Calculated properties

Crystal & Space group & Theory & Nearest-neighbour Nb–Cl distance [Å] & Nearest-neighbour Nb–Br distance [Å] \\
\hline
NbBr$_2$Cl$_2$ & Immm & r²SCAN+rVV10 & 2.31 & 2.57 \\